Computed values

compound & system & theory & remark & isotropic ¹¹⁵In hyperfine coupling [MHz] & principal ¹¹⁵In hyperfine value (smallest in size) [MHz] & principal ¹¹⁵In hyperfine value (middle in size) [MHz] & principal ¹¹⁵In hyperfine value (largest in size) [MHz] \\
\hline
amorphous form of InGaZnO$_4$ & In atom (neighbours O at 2.14, 2.14, 2.15, 2.17 and 2.25 Å; nearest metal In at 3.19 Å; 4.31 Å from the defect) at an O vacancy holding one H (charge 0; as H on metal; the missing O was bonded to 1 In, 1 Ga and 1 Zn; nearest metals Ga at 1.8 Å, In at 2.0 Å, Zn at 2.5 Å, Zn at 2.8 Å and Ga at 3.6 Å) & r²SCAN & not checked against measurements; a learned potential made the glass; it may ionize in a larger cell; this method's Ga and In couplings were 30 to 70% too small in two measured radicals; the isotropic part lacks core polarization; this form is never the stable one in HSE06 & 104 & 103 & 103 & 106 \\